Pd6AlSe2 (I4mm)
functional: DFT (r2SCAN)
temperature coefficient of resistivity at 300 K: 0.34 % per K
volume resistivity at 77 K: 17 uOhm cm
electrical resistivity ρ at 300 K of a 8 nm wire oriented along the most favourable of the three axes: 77 uOhm cm
current-weighted MFP at 300 K: 3.2 nm
Drude momentum relaxation time at 300 K: 7.2 fs
κ_el at 300 K from the Wiedemann–Franz relation: 9.2 W m⁻¹ K⁻¹

TiGeSb (P4/nmm)
functional: DFT (r2SCAN)
temperature coefficient of resistivity at 300 K: 0.38 % per K
volume resistivity at 77 K: 3.2 uOhm cm
electrical resistivity ρ at 300 K of a 8 nm wire oriented along the most favourable of the three axes: 38 uOhm cm
current-weighted MFP at 300 K: 7.4 nm
Drude momentum relaxation time at 300 K: 12 fs
κ_el at 300 K from the Wiedemann–Franz relation: 29 W m⁻¹ K⁻¹

Ir2ZnB2 (I4/mmm)
functional: DFT (r2SCAN)
temperature coefficient of resistivity at 300 K: 0.40 % per K
volume resistivity at 77 K: 1.7 uOhm cm
electrical resistivity ρ at 300 K of a 8 nm wire oriented along the most favourable of the three axes: 28 uOhm cm
current-weighted MFP at 300 K: 40 nm
Drude momentum relaxation time at 300 K: 56 fs
κ_el at 300 K from the Wiedemann–Franz relation: 70 W m⁻¹ K⁻¹

Nb3Ni2Si (Fd-3m)
functional: DFT (r2SCAN)
temperature coefficient of resistivity at 300 K: 0.36 % per K
volume resistivity at 77 K: 41 uOhm cm
electrical resistivity ρ at 300 K of a 8 nm wire oriented along the most favourable of the three axes: 270 uOhm cm
current-weighted MFP at 300 K: 1.3 nm
Drude momentum relaxation time at 300 K: 7.4 fs
κ_el at 300 K from the Wiedemann–Franz relation: 3.0 W m⁻¹ K⁻¹